Computed values

AlO(NO3) (space group Pca21) by r2SCAN+rVV10 → net spin moment 0.00 μB/atom
BaCI (space group P-3m1) by SCAN → net spin moment 0.00 μB/atom
K4MgP2 (space group R-3m) by LAK → net spin moment 0.00 μB/atom
Ba5Tc6O18 (space group P-6m2) by r²SCAN → net spin moment 0.00 μB/atom
CuAl (space group Pnma) by r²SCAN → net spin moment 0.00 μB/atom
Ba2NiPdO5 (space group P4/nmm) by r2SCAN+U → net spin moment 0.00 μB/atom
Ho2Fe2Si2C (space group C2/m) by r²SCAN (remark: 4f moments left out) → net spin moment 0.00 μB/atom
ScCo6Ga6 (space group Immm) by PBEsol (remark: the magnetic order is undecided) → net spin moment 0.21 μB/atom
W4B (space group Imm2) by r²SCAN → net spin moment 0.00 μB/atom
Bi2CoSnO6 (space group C2/c) by r2SCAN+U+rVV10 → net spin moment 0.00 μB/atom
Ba2SnO3 (space group P-3) by r²SCAN → net spin moment 0.00 μB/atom
Mo2CrSi2 (space group P4/mbm) by r²SCAN → net spin moment 0.00 μB/atom
Y2Sc2ZrP3 (space group C2221) by r2SCAN+rVV10 → net spin moment 0.00 μB/atom
Na4RuO4 (space group I4/m) by r²SCAN → net spin moment 0.44 μB/atom
Cu2SnO5 (space group P2/c) by r2SCAN+rVV10 → net spin moment 0.00 μB/atom
Y3GaO6 (space group Ia-3) by r²SCAN → net spin moment 0.00 μB/atom
IrVO3 (space group R3c) by r2SCAN+U → net spin moment 0.40 μB/atom
SrTcO3 (space group Cmc21) by r²SCAN → net spin moment 0.00 μB/atom
CaAl2HfO6 (space group C2/c) by r²SCAN → net spin moment 0.00 μB/atom
In2UO6 (space group P321) by r2SCAN+rVV10 → net spin moment 0.00 μB/atom
SiSb4 (space group R-3m) by r2SCAN+rVV10 → net spin moment 0.00 μB/atom
Y2RuO7 (space group Cmcm) by r2SCAN+rVV10 → net spin moment 0.00 μB/atom
RbLiFe2O4 (space group P21/c) by r2SCAN+U → net spin moment 0.00 μB/atom
Ir2OS3 (space group Pbca) by r2SCAN+rVV10 → net spin moment 0.00 μB/atom
Ra2MoO4 (space group Pnma) by r²SCAN → net spin moment 0.00 μB/atom
Ga3O4 (space group P-1) by r²SCAN → net spin moment 0.00 μB/atom
InRu2O6 (space group P42/mnm) by r²SCAN → net spin moment 0.00 μB/atom
BaCuO2 (space group C2) by r2SCAN+U → net spin moment 0.00 μB/atom
Mn2Sc2Se5 (space group I4/mmm) by r2SCAN+rVV10 (remark: the magnetic order is undecided) → net spin moment 0.06 μB/atom
SbAs (space group C2/m) by r2SCAN+D4 → net spin moment 0.00 μB/atom
Cs4OI2 (space group I4/mmm) by r²SCAN → net spin moment 0.00 μB/atom
MnGeN2 (space group Pmc21) by r²SCAN → net spin moment 0.00 μB/atom